Cs2NaGdP2 (Ibam); r²SCAN+rVV10; magnetisation: 0.41 T
Na2Ba5Br12 (C2/m); r²SCAN+rVV10; electrons per atom (filled shells, Ba 5p): 6.0; band centre from the valence band top (filled shells, Ba 5p): -11.57 eV; electrons per atom (filled shells, Br 4p): 5.8; band centre from the valence band top (filled shells, Br 4p): -1.40 eV
Mg6Pd5Bi (Immm); r²SCAN; energy of formation: -0.58 eV per atom
Ba2MgS3 (Pnma); r²SCAN+rVV10; elastic constant (C44): 28.0 GPa; elastic constant (C55): 27.2 GPa; elastic constant (C66): 34.2 GPa